Simulation summary

| formula | system | method | computed energy gap [eV] |
|---|---|---|---|
| Sc3GeS2 | (001) film, about 11 Å thick ({110} on the underlying cubic axes), with Y for the outermost Sc | DFT-LDA | 0.0 |